DFT results

Formula, Space group, Functional, Remark, Formation energy [eV/atom]
tetragonal HfZr2SnO8, "I-4, tetragonal", PBE, doubtful: it includes the strain energy of another functional's geometry, -2.96
Na2TaBiO6, P4/mmm, r2SCAN, doubtful: it includes the strain energy of another functional's geometry, -1.99
monoclinic TiRu2IrO8, "P2/m, monoclinic", vdW-DF2, -, -1.87
rhombohedral MgCdSn2O6, "R3, rhombohedral", r2SCAN, doubtful: it includes the strain energy of another functional's geometry, -2.04
BiMnO2S, P4mm, r2SCAN+rVV10, doubtful: it includes the strain energy of another functional's geometry, -1.42
tetragonal SnIn2S2Te2, "I-4m2, tetragonal", PET-MAD-S 1.6 (machine-learned potential), -, -0.36
Pt3Ni5Ge2Si2, P3m1, PBE, doubtful: it includes the strain energy of another functional's geometry, -0.37
rhombohedral Zn6PAs3, "R-3m, rhombohedral", PBEsol, -, 0.05
Zr2AlC MAX phase, "P63/mmc, hexagonal", PET-OMat-S (machine-learned potential), -, -0.70
tetragonal HfSnO4, "P-4m2, tetragonal", PBE, -, -2.44
orthorhombic PdSeS, "Pca21, orthorhombic", rev-vdW-DF2, -, -0.31
monoclinic In2Ga3Sb5, "C2, monoclinic", PBE, -, -0.14
trigonal Zr2S3Se, "P3m1, trigonal", PBE+D3(BJ), -, -1.60
Mg4HfTiO8, P2221, r2SCAN, -, -3.29
trigonal CoRu2Ni, "P3m1, trigonal", LDA, doubtful: it includes the strain energy of another functional's geometry, 0.12
orthorhombic TiMo, "Pmm2, orthorhombic", PET-MAD-S 1.6 (machine-learned potential), -, -0.11
trigonal PbSnCO, "P3m1, trigonal", LDA, doubtful: it includes the strain energy of another functional's geometry, 0.03
rhombohedral In4GaN2As3, "R3m, rhombohedral", vdW-DF-C09, -, -0.06
trigonal In3P2Sb, "P3m1, trigonal", PBE+D3(BJ), -, -0.11
trigonal C3Si5, "P3m1, trigonal", PBE, -, 0.56
orthorhombic Nb5B6, "Cmmm, orthorhombic", r2SCAN+rVV10+SOC, doubtful: it includes the strain energy of another functional's geometry, -0.86
ScB3N4, Imm2, LDA, -, -0.95
trigonal Al7GaN8, "P3m1, trigonal", PBE, doubtful: it includes the strain energy of another functional's geometry, -1.29
V2Nb2MoC5, R-3m, LDA, -, -0.45